DFT results

Mn$_{3}$Fe$_{3}$Ga$_{2}$ in C2/m, no. 12, biaxial ε$_{∥}$ = +2.4%, (010) plane
functional: PET-OMat-S (machine-learned potential)
strain energy per atom: 5.103 meV atom⁻¹
mean in-plane stress (negative in compression): 2.695 GPa

Si$_{5}$Ge$_{2}$Sn$_{3}$ in R3m, no. 160, biaxial ε$_{∥}$ = -3%, (0001) plane
functional: GFN1-xTB (tight binding)
mean atomic volume: 24.6 Å^3/atom

Cs$_{2}$S$_{3}$ in Cmc2$_{1}$, no. 36, biaxial ε$_{∥}$ = -2%, (010) plane
functional: HSE06
calculated minimum direct energy gap: 2.516 eV

GeSc3SbSe7 in P3m1
functional: rVV10
remark: without LO-TO splitting
highest optical phonon frequency at Γ: 267 cm^-1

Al$_{4}$Te$_{2}$SeS in P3m1, no. 156
functional: PBE+D3(BJ)
mean atomic volume: 26.6 Å^3/atom

KYS$_{2}$ in R$\bar{3}$m, no. 166
functional: PBE
theoretical density: 3.047 g/cm³
average distance from each atom to its closest neighbor: 2.880 Å
unit-cell edge length a: 4.051 Å
cell length c: 22.10 Å
mean distance d$_{avg}$ of the 6 nearest atoms from the Y site: 2.770 Å
observed: a = 4.022 Å (α-NaFeO2 type, X-ray diffraction)

Ba3Fe2O5F2 in I4/mmm
functional: PBE+U
calculated k-mesh bandgap (can be wider than the actual bandgap, values under 0.1 eV given as 0): 2.48 eV

ScYN$_{2}$ in P3m1, no. 156
functional: PBE
lowest zone-centre optic mode frequency (negative when imaginary): 220.1 cm^-1
relative permittivity ε$_{r}$ (electronic contribution, averaged over directions): 7.035

KLiNb$_{2}$O$_{6}$ in R3m, no. 160, biaxial ε$_{∥}$ = -1.6%, (0001) plane
functional: HSE06@PBE
calculated bandgap energy: 3.93 eV

IrCo$_{7}$ in Fmmm, no. 69
functional: r2SCAN
calculated bandgap energy: 0.00 eV

Mg4As2O9 in P-3, P-3 order with 67% unlike pairs
functional: PBE
hole conductivity effective mass (directional harmonic mean): 2.371 m0
E − E(P$\bar{3}$c1 order, 50% unlike pairs): 56.37 meV atom⁻¹

ThIr$_{2}$Si$_{2}$ in P4/nmm, no. 129, biaxial ε$_{∥}$ = -1.5%, (001) plane
functional: PBEsol
remark: doubtful
near-Fermi-level density of states (DOS, window half-width ≈ 0.2 eV): 0.519 states/eV per atom
strain energy per atom: 7.244 meV atom⁻¹